Calculated properties

Task: estimate the ωB97M(2)//PBE0-D3(BJ) result for the gas-phase reaction Cu(hfac)(NCMe) → Cu(hfac) + MeCN (NCMe: acetonitrile, hfac: hexafluoroacetylacetonato) (remark: this method missed its lab check).
Answer: reaction enthalpy for bond cleavage at 298 K 146.7 kJ/mol

Task: estimate the r²SCAN-D4//PBE0-D3(BJ) result for the gas-phase reaction Cu(hfac)(vtms) → Cu(hfac) + SiMe3(vinyl) (hfac: hexafluoroacetylacetonato, vtms: vinyltrimethylsilane) (remark: this method missed its lab check).
Answer: reaction enthalpy for bond cleavage at 298 K 215.2 kJ/mol

Q: What does PBE0-D3(BJ) give for the gas-phase reaction BCl3(NH2Me) → BCl3 + MeNH2 (remark: this method missed its lab check)?
A: The reaction enthalpy for bond cleavage at 298 K is 129.2 kJ/mol and the ΔS_rxn at 298 K and 1 bar is 164 J/(mol K).

Q: What does PBE0-D3(BJ) give for the gas-phase reaction GaBr3 → GaBr2 + Br (remark: not checked against measurements)?
A: The reaction enthalpy for bond cleavage at 298 K is 332.9 kJ/mol and the ΔS_rxn at 298 K and 1 bar is 144 J/(mol K).

Q: What does ωB97M-V//PBE0-D3(BJ) give for the gas-phase reaction GaH2F → GaHF + H (remark: not checked against measurements)?
A: The reaction enthalpy for bond cleavage at 298 K is 328.6 kJ/mol, the reaction Gibbs energy, Δ_rG, at T = 298 K and p = 1 bar is 293 kJ/mol, the reaction Gibbs energy, Δ_rG, at T = 500 K and p = 1 bar is 268 kJ/mol and the reaction Gibbs energy, Δ_rG, at T = 700 K and p = 1 bar is 242 kJ/mol.

Task: estimate the CCSD(T)//PBE0-D3(BJ) result for the gas-phase reaction Al(NMe2) → Al + NMe2 (remark: not checked against measurements).
Answer: reaction enthalpy for bond cleavage at 298 K 368.3 kJ/mol

Task: estimate the ωB97M(2)//PBE0-D3(BJ) result for the gas-phase reaction Mo(NtBu)2(NMe2)2 → Mo(NtBu)2(NMe2) + NMe2 (remark: not checked against measurements).
Answer: reaction enthalpy for bond cleavage at 298 K 318.1 kJ/mol

Q: What does PBE0-D3(BJ) give for the gas-phase reaction HfF(NMe2)3 → Hf(NMe2)3 + F (remark: not checked against measurements)?
A: The reaction enthalpy for bond cleavage at 298 K is 663.0 kJ/mol and the ΔS_rxn at 298 K and 1 bar is 136 J/(mol K).

Task: estimate the PBE0-D3(BJ) result for the gas-phase reaction HfF(NMe2)3 → HfF(NMe2)2 + NMe2 (remark: not checked against measurements).
Answer: reaction enthalpy for bond cleavage at 298 K 371.9 kJ/mol and ΔS_rxn at 298 K and 1 bar 192 J/(mol K)

Q: What does r²SCAN-D4//PBE0-D3(BJ) give for the gas-phase reaction RhCl → Rh + Cl (remark: not checked against measurements; spin-orbit coupling is treated only roughly; a ground state's spin is unsure)?
A: The reaction enthalpy for bond cleavage at 298 K is 388.7 kJ/mol.

Task: estimate the r²SCAN-D4//PBE0-D3(BJ) result for the gas-phase reaction GaH2(CF3) → GaH(CF3) + H (remark: not checked against measurements).
Answer: reaction enthalpy for bond cleavage at 298 K 326.2 kJ/mol

Q: What does CCSD(T)//PBE0-D3(BJ) give for the gas-phase reaction ScCp2(NEt2) → ScCp2 + NEt2 (remark: not checked against measurements)?
A: The reaction enthalpy for bond cleavage at 298 K is 332.7 kJ/mol.

Q: What does r²SCAN-D4//PBE0-D3(BJ) give for the gas-phase reaction ZnCl(Me-amd) → ZnCl + Me-amd (Me-amd: N,N'-dimethylacetamidinato) (remark: not checked against measurements)?
A: The reaction enthalpy for bond cleavage at 298 K is 339.3 kJ/mol.

Q: What does ωB97M(2)//PBE0-D3(BJ) give for the gas-phase reaction Rh(Me-amd)(CO)2 → Rh(CO)2 + Me-amd (Me-amd: N,N'-dimethylacetamidinato) (remark: not checked against measurements; far from the other functionals)?
A: The reaction enthalpy for bond cleavage at 298 K is 405.3 kJ/mol.

Q: What does ωB97M-V//PBE0-D3(BJ) give for the gas-phase reaction AsCl2I → AsCl2 + I?
A: The reaction enthalpy for bond cleavage at 298 K is 171.7 kJ/mol, the reaction Gibbs energy, Δ_rG, at T = 298 K and p = 1 bar is 134 kJ/mol, the reaction Gibbs energy, Δ_rG, at T = 500 K and p = 1 bar is 108 kJ/mol and the reaction Gibbs energy, Δ_rG, at T = 700 K and p = 1 bar is 83 kJ/mol.

Task: estimate the PBE0-D3(BJ) result for the gas-phase reaction ZnMeF → ZnMe + F.
Answer: reaction enthalpy for bond cleavage at 298 K 521.1 kJ/mol and ΔS_rxn at 298 K and 1 bar 135 J/(mol K)

Q: What does PBE0-D3(BJ) give for the gas-phase reaction Mn(EtCp)2 → Mn(EtCp) + EtCp (remark: not checked against measurements; the functionals disagree widely; a ground state's spin is unsure)?
A: The reaction enthalpy for bond cleavage at 298 K is 251.1 kJ/mol and the ΔS_rxn at 298 K and 1 bar is 240 J/(mol K).

Task: estimate the ωB97M-V//PBE0-D3(BJ) result for the gas-phase reaction InH3 → InH2 + H (remark: not checked against measurements).
Answer: reaction enthalpy for bond cleavage at 298 K 303.3 kJ/mol, reaction Gibbs energy, Δ_rG, at T = 298 K and p = 1 bar 268 kJ/mol, reaction Gibbs energy, Δ_rG, at T = 500 K and p = 1 bar 243 kJ/mol and reaction Gibbs energy, Δ_rG, at T = 700 K and p = 1 bar 217 kJ/mol

Task: estimate the CCSD(T)//PBE0-D3(BJ) result for the gas-phase reaction HfBr(NMe2)3 → Hf(NMe2)3 + Br (remark: not checked against measurements).
Answer: reaction enthalpy for bond cleavage at 298 K 484.8 kJ/mol

Task: estimate the ωB97M-V//PBE0-D3(BJ) result for the gas-phase reaction BiCl2(OtBu) → BiCl2 + OtBu (remark: not checked against measurements).
Answer: reaction enthalpy for bond cleavage at 298 K 249.9 kJ/mol, reaction Gibbs energy, Δ_rG, at T = 298 K and p = 1 bar 196 kJ/mol, reaction Gibbs energy, Δ_rG, at T = 500 K and p = 1 bar 156 kJ/mol and reaction Gibbs energy, Δ_rG, at T = 700 K and p = 1 bar 118 kJ/mol

Task: estimate the ωB97M-V//PBE0-D3(BJ) result for the gas-phase reaction SnCl3(NMe2) → SnCl2(NMe2) + Cl.
Answer: reaction enthalpy for bond cleavage at 298 K 329.1 kJ/mol, reaction Gibbs energy, Δ_rG, at T = 298 K and p = 1 bar 283 kJ/mol, reaction Gibbs energy, Δ_rG, at T = 500 K and p = 1 bar 251 kJ/mol and reaction Gibbs energy, Δ_rG, at T = 700 K and p = 1 bar 220 kJ/mol

Q: What does r²SCAN-D4//PBE0-D3(BJ) give for the gas-phase reaction Ta(NtBu)Cl3 → Ta(NtBu)Cl2 + Cl?
A: The reaction enthalpy for bond cleavage at 298 K is 479.9 kJ/mol.

Task: estimate the CCSD(T)//PBE0-D3(BJ) result for the gas-phase reaction GaEt3(py) → GaEt3 + pyridine (py: pyridine).
Answer: reaction enthalpy for bond cleavage at 298 K 85.1 kJ/mol

Task: estimate the ωB97M(2)//PBE0-D3(BJ) result for the gas-phase reaction Ni(CO)3(SMe2) → Ni(CO)3 + Me2S (remark: this method missed its lab check).
Answer: reaction enthalpy for bond cleavage at 298 K 123.8 kJ/mol

Q: What does PBE0-D3(BJ) give for the gas-phase reaction GeCpMe3 → GeCpMe2 + Me?
A: The reaction enthalpy for bond cleavage at 298 K is 322.9 kJ/mol and the ΔS_rxn at 298 K and 1 bar is 167 J/(mol K).

Task: estimate the CCSD(T)//PBE0-D3(BJ) result for the gas-phase reaction GeMe3(OtBu) → GeMe2(OtBu) + Me.
Answer: reaction enthalpy for bond cleavage at 298 K 335.7 kJ/mol

Q: What does ωB97M(2)//PBE0-D3(BJ) give for the gas-phase reaction Ru(allyl)2(CO)2 → Ru(allyl)(CO)2 + allyl (remark: not checked against measurements; far from the other functionals)?
A: The reaction enthalpy for bond cleavage at 298 K is 281.6 kJ/mol.

Task: estimate the PBE0-D3(BJ) result for the gas-phase reaction ZrCl → Zr + Cl (remark: not checked against measurements; spin-orbit coupling is treated only roughly; a ground state's spin is unsure).
Answer: reaction enthalpy for bond cleavage at 298 K 487.9 kJ/mol and ΔS_rxn at 298 K and 1 bar 92 J/(mol K)

Q: What does r²SCAN-D4//PBE0-D3(BJ) give for the gas-phase reaction BBr3(thf) → BBr3 + THF (thf: tetrahydrofuran) (remark: this method missed its lab check)?
A: The reaction enthalpy for bond cleavage at 298 K is 72.8 kJ/mol.

Q: What does PBE0-D3(BJ) give for the gas-phase reaction ZrCp(OiPr)3 → ZrCp(OiPr)2 + OiPr (remark: not checked against measurements)?
A: The reaction enthalpy for bond cleavage at 298 K is 433.9 kJ/mol and the ΔS_rxn at 298 K and 1 bar is 193 J/(mol K).

Task: estimate the r²SCAN-D4//PBE0-D3(BJ) result for the gas-phase reaction B(NH2)2(NMe2) → B(NH2)2 + NMe2 (remark: not checked against measurements).
Answer: reaction enthalpy for bond cleavage at 298 K 427.3 kJ/mol

Q: What does ωB97M(2)//PBE0-D3(BJ) give for the gas-phase reaction HfCl2 → HfCl + Cl (remark: not checked against measurements; spin-orbit coupling is treated only roughly)?
A: The reaction enthalpy for bond cleavage at 298 K is 521.2 kJ/mol.